## Cu16AgLi (space group #12)
GFN1-xTB (tight binding) results
excess enthalpy over a mechanical mixture of I4/mmm LiCu8 and I4/mmm AgCu8: -3.286 meV per atom